Simulation summary

Compound	Symmetry	System	Theory	Remark	Result	experiment
trigonal La6FeGe2S14 (10-10) surface	#143	S termination above S, La, GeS, LaS, S, La, S, S and Fe	r2SCAN meta-GGA	-	mean specific surface energy 0.63 J/m²; average isotropic surface stress (positive = tensile) 1.1 N/m	-
Cu2CdSi0.25Ge0.75S4	#31	disordered solid solution	r2SCAN meta-GGA	-	mean nearest-neighbour Si–S distance 2.15 angstrom; mean nearest-neighbour Ge–S distance 2.25 angstrom	-
hexagonal yttrium disilicide	-	isolated Au solute atom	r2SCAN meta-GGA	it replaces Si	solution energy referenced to the solute chemical potential at saturation -0.64 eV; relaxation volume ΔV_rel 3.7 Å³ per solute atom; strongest impurity–vacancy binding energy (vacancy on a neighbouring site) -0.74 eV	-
4H-silicon carbide	#186	tungsten interstitial	r2SCAN with HSE06 band edges	-	ε(4+/3+) − Ev 0.23 eV; Ec − ε(4+/3+) 2.91 eV; ε(3+/2+) − Ev 0.71 eV; Ec − ε(3+/2+) 2.43 eV; ε(2+/1+) − Ev 1.37 eV; Ec − ε(2+/1+) 1.77 eV	-
orthorhombic Cd2GeP4	#62	substitutional sulfur on the phosphorus site, Wyckoff position 4c at (0.1, 0.25, 0.96), growth conditions giving the defect its lowest formation energy	r2SCAN with HSE06 band edges	further charges may be stable	defect formation energy with EF halfway between the VBM and CBM 0.71 eV	-
MgCN2	R-3m	(10-14) surface, ending in N over MgC	r2SCAN meta-GGA	-	surface relaxation Δz of the outer N atoms (relative to the slab center, outward positive) -0.28 angstrom	-
monoclinic ordered ZrSe1.5S1.5	#6	-	r2SCAN+rVV10	-	single-layer strain on separation from the parent crystal 0.0 %; bulk layer spacing d 9.25 angstrom; d_min (interlayer, atom to atom) 3.66 angstrom	-
trigonal LiCaYBr6	#163	substitutional thulium on the calcium site, in the growth limit that most favours this defect	r2SCAN+rVV10 with HSE06 band edges	further charges may be stable	defect formation energy with EF halfway between the VBM and CBM -0.83 eV	-
rhombohedral BaNi2(AsO4)2	#148	-	r2SCAN+U	-	As–O nearest-neighbor distance 1.66 angstrom; Ni–O nearest-neighbor distance 2.06 angstrom; Ba–O nearest-neighbor distance 2.92 angstrom	-
YMoB4	Pbam	Y vacancy, in the growth that favours it most	r2SCAN with HSE06 band edges	further charges may be stable	defect formation energy with EF halfway between the VBM and CBM 4.39 eV	-
B8 barium oxide	-	-	r2SCAN meta-GGA	-	ΔHf -2.7 eV atom⁻¹	BaO (NaCl type, Fm-3m): formation enthalpy = -553.5 kJ/mol (298 K)
CaF2	Fm-3m	Sc on Ca's site	r2SCAN with HSE06 band edges	-	PL band width W(300 K) for hole capture by the 0 state 0.77 eV	-